DFT results

The etch step (*O)SiF3 + CF4(g) → *OCF3 + SiF4(g) (CF4 breaking the last Si-O back bond; once the site has reacted with 1 HF) on α-quartz SiO2(0001) at a coverage of 9.7 F nm⁻² (lateral cell size: 1.44 nm²) was studied in rev-vdW-DF2//r²SCAN+rVV10 (remark: not checked against measurements), where its reactant adsorption energy (negative if bound) equals -0.15 eV, its E(separated products) − E(separated reactants) equals 0.05 eV, its energy of the adsorbed products relative to the separated reactants equals -0.12 eV and its energy required to desorb the volatile reaction product equals 0.17 eV.
Within HSE06-D3(BJ)//r²SCAN+rVV10, the reaction B2H6(g) → BH3* + BH3* (dissociative adsorption; the two halves go to neighbouring atoms of two dimers in one row) at whichever two nearby dimer atoms give the lowest path (bare Ge and bare Ge) on clean Ge(001)-2×1 (2.56 nm² cell) (remark: not checked against measurements) is found to have an adsorption energy before reaction (negative if bound) of -0.43 eV, a product energy referenced to the separated reactants of -0.09 eV and a reaction energy for the lowest-energy site found, from separated reactants to product of -0.41 eV.